When AgCu3Ni2Sn2 in Pmm2 (+1.5% uniaxial strain along [100]) is calculated with PET-OMat-S (machine-learned potential), the energy relative to the unstrained cell is 0.609 meV/atom and the uniaxial stress, positive in tension is 0.704 GPa.
When CuPt-ordered Ga2PAs in R3m (+3% uniaxial strain along [0001]) is calculated with GFN1-xTB (tight binding), the energy relative to the unstrained cell is 6.729 meV/atom and the uniaxial stress, positive in tension is 3.071 GPa.
We ran GFN1-xTB (tight binding) on W2Mo2S7Te in P3m1 ((0001) biaxial strain, ε = +2.25%) and found that its energy relative to the unstrained cell is 11.13 meV/atom and its mean in-plane stress, positive in tension is 4.375 GPa.
We ran MACE-MPA-0 (machine-learned potential) on Ti6GaBSb in P-6 ([0001] axis strained uniaxially by +0.5%) and found that its energy relative to the unstrained cell is 0.141 meV/atom and its uniaxial stress, positive in tension is 0.547 GPa.